Calculated properties

- Ga_Hf near the a-HfO2/a-InGa3Zn2O8 interface, 1.7 Å deep in the a-HfO2 layer measured from interface 1, bonded to 5 O: HSE06 (remark: one site in one model; this method missed its lab check; includes rebonding) charge transition level above the a-InGa3Zn2O8 VBM for 0 → -1, at the fixed geometry of the initial charge state 2.35 eV, E_rel (q: 0 → -1, after the vertical transition) 1.31 eV, ΔQ between the relaxed geometries of charge states 0 and -1 5.4 amu^½ Å
- N interstitial near the amorphous Al2O3/amorphous InGa3Zn2O8 interface, 0.7 Å into the amorphous InGa3Zn2O8 from interface 2, bonded to 1 In + 2 O at charge +3, bonded to 1 Ga + 1 O + 2 Zn at charge -1: HSE06 (remark: one site in one model; the glass itself may hold the carrier; includes a wider rearrangement of the stack; this method missed its lab check; includes rebonding) charge transition level above the a-InGa3Zn2O8 VBM for +1 → +2, at the fixed geometry of the initial charge state 0.38 eV, E_rel (q: +1 → +2, after the vertical transition) 1.83 eV, ΔQ between the relaxed geometries of charge states +2 and +1 6.1 amu^½ Å